Task: estimate the HSE06 hybrid DFT result for orthorhombic SbNO in I2_12_12_1.
Answer: density 4.088 g/cm³, average nearest-neighbor distance ⟨dNN⟩ 1.927 angstrom, a-axis length 5.357 angstrom, unit-cell parameter b 5.831 angstrom, unit-cell edge length c 7.893 angstrom and mean Sb-site bond distance (CN = 4) 1.928 angstrom

Task: estimate the HSE06 hybrid DFT result for zinc-blende CdSe in F-43m (-2% (110) biaxial strain).
Answer: density 5.597 g/cm³, average nearest-neighbor distance ⟨dNN⟩ 2.638 angstrom, min. Cd–1NN distance 2.638 angstrom, maximum first-shell Cd–neighbour separation r_max 2.649 angstrom and ε⊥ (normal to the (110) plane) 1.988 %
In the lab, unstrained CdSe (zincblende, F-43m) shows a density of 5.74 g/cm³ (300 K).

Task: estimate the r2SCAN meta-GGA result for cubic Hg3PbSe4 (mercury lead selenide) in P-43m.
Answer: density 7.298 g/cm³, average nearest-neighbor distance ⟨dNN⟩ 2.725 angstrom, a-axis length 6.349 angstrom, average nearest-neighbor distance around Hg (CN = 4) 2.698 angstrom and average nearest-neighbor distance around Pb (CN = 4) 2.917 angstrom

Q: What does r2SCAN meta-GGA give for orthorhombic AgTaSe3 (silver tantalum selenide) in Cmcm?
A: The density is 8.166 g/cm³, the average nearest-neighbor distance ⟨dNN⟩ is 2.618 angstrom, the a-axis length is 3.542 angstrom, the unit-cell parameter b is 14.70 angstrom, the unit-cell edge length c is 8.211 angstrom and the mean Ta-site bond distance (CN = 8) is 2.701 angstrom.